DFT results

Compound & Symmetry & Theory & Result \\
\hline
Pd₅La₂Si₂ & P4/mmm & r²SCAN & number of 3p electrons per silicon atom in filled states 2.9; silicon 3p band centre (filled states only, Fermi level at zero) -3.28 eV \\
V₄FeO₁₂ & P1 & r2SCAN+U & mean local plus induced spin moment per Fe atom 4 μB \\